PBEsol+D3 predicts that cubic Cu₂Se in Pn-3m, cubic (remark: doubtful) has a directional harmonic mean hole mass ⟨1/m_h*⟩⁻¹ of 0.638 mₑ. Experiment gives Cu2Se (α, Fm-3m) a hole mass of 0.5 m_e.